DFT results

Task: estimate the vdW-DF-cx result for Hf4Mn in I4/m.
Answer: density of states within about 0.2 eV of the Fermi level 0.961 states/eV per atom